Calculated properties

[r²SCAN+rVV10] Sc3AsS2 (space group Immm): shear modulus μ = 64 GPa, Young's modulus = 159 GPa
[r²SCAN+rVV10] LiSc2O3 (space group Immm, orthorhombic), (103) slab: WF = 2.5 eV